With rVV10, we obtain for ordered PbZr$_{0.5}$Hf$_{0.5}$O$_3$ in P4mm a volume of 14.8 Å³/atom.
With HSE06@PBE, we obtain for a 2D sheet of Se$_2$W (in-plane ε$_{xx}$ = ε$_{yy}$ = +1%) an ionization energy of 5.28 eV.